SevenNet-0 (machine-learned potential) predicts that zinc-blende germanium carbide (F$\bar{4}$3m) has an energy relative to the P3m1 structure of -4.32 meV/atom.
PBEsol predicts that CoPdNi2Si2Ge2 (Pm) has a density of states within about 0.2 eV of the Fermi level of 0.289 states/eV per atom.